Computed values

Crystal	Symmetry	Theory	Result
IrRhZrSc	F-43m	r²SCAN	closest Sc–Ir contact distance 2.82 angstrom; closest Sc–Rh contact distance 2.82 angstrom; closest Zr–Rh contact distance 2.82 angstrom
In3TaTi4	I4/mmm	r²SCAN	closest Ti–In contact distance 2.84 angstrom; closest Ti–Ta contact distance 2.84 angstrom
Sn2CoSc8	Immm	r²SCAN	closest Sc–Co contact distance 2.50 angstrom; closest Sc–Sn contact distance 3.10 angstrom
SnCuCa	Pnma	r²SCAN	closest Cu–Sn contact distance 2.65 angstrom; closest Ca–Cu contact distance 3.13 angstrom
BiBa2KO5	Immm	r²SCAN	closest Bi–O contact distance 2.11 angstrom; closest Ba–O contact distance 2.57 angstrom; closest K–O contact distance 3.21 angstrom
La2ScAg	Imm2	r²SCAN	closest Sc–Ag contact distance 2.82 angstrom; closest La–Ag contact distance 3.33 angstrom
SrCaVF6	P-31c	r²SCAN+U	closest V–F contact distance 2.09 angstrom; closest Ca–F contact distance 2.25 angstrom; closest Sr–F contact distance 2.44 angstrom
Ba(OH)2·H2O	Pmc21	r²SCAN+rVV10	closest O–H contact distance 0.97 angstrom; closest Ba–O contact distance 2.75 angstrom
Ga3Y2	Cmcm	r²SCAN	nearest-neighbour Ga–Ga distance 2.40 angstrom; closest Y–Ga contact distance 3.01 angstrom
La3YS4	Cmmm	r²SCAN	closest Y–S contact distance 2.81 angstrom; closest La–S contact distance 2.90 angstrom
RhFeV2	Pmma	r²SCAN	closest V–Fe contact distance 2.47 angstrom; closest V–Rh contact distance 2.61 angstrom
RuSeS	P2_13	r²SCAN	closest Se–S contact distance 2.34 angstrom; closest Ru–S contact distance 2.38 angstrom